Q: What does DFT (r2SCAN) give for MnNi7 (Fm-3m) (pressurized to 8 GPa)?
A: The density of states within about 0.2 eV of the Fermi level is 0.870 states/eV per atom, the spin polarisation near the Fermi level is -68.23 % and the largest spin moment on one atom is 3.501 μB.

Q: What does HSE06+D3 give for AuCl3 (P21/c)?
A: The calculated smallest direct gap is 2.710 eV.

Task: estimate the hybrid DFT (HSE06) result for BePbPSb (Cc) (remark: without LO-TO splitting).
Answer: highest zone-center phonon 586 cm-1

Task: estimate the DFT (PBEsol) result for Pd5Cu3 (P63/mcm).
Answer: density of states within about 0.4 eV of the Fermi level 1.167 states/eV per atom and energy relative to the P4/mmm structure 135.9 meV/atom

Task: estimate the DFT-LDA result for Mn2CuGe (P4/mmm) (udud magnetic order).
Answer: largest spin moment on one atom 2.369 μB and energy relative to the parallel start 127.0 meV per Mn atom

Q: What does PET-OMat-S (machine-learned potential) give for ZrPtSb (Pnma)?
A: The shear modulus (Hill average) is 39.91 GPa, the Young's modulus (Hill average) is 109.6 GPa, the Poisson's ratio (Hill average) is 0.373, the longitudinal speed of sound in a polycrystal is 4.173 km/s, the transverse speed of sound in a polycrystal is 1.880 km/s and the elastic Debye temperature is 232.6 K.

Task: estimate the DFT (PBEsol) result for La4In5Se13 (Pbam) (on the lattice of La4In5S13).
Answer: density of states within about 0.4 eV of the Fermi level 0.156 states/eV per atom, shear modulus (Hill average) 20.70 GPa, Young's modulus (Hill average) 58.24 GPa, Poisson's ratio (Hill average) 0.406, longitudinal speed of sound in a polycrystal 4.311 km/s and transverse speed of sound in a polycrystal 1.711 km/s

Task: estimate the DFT (PBEsol) result for H4Pb2CuO4Br2 (P4mm) (remark: doubtful: the gap is so narrow that the bands may be inverted).
Answer: hole mass (harmonic mean over directions) 1.350 m_e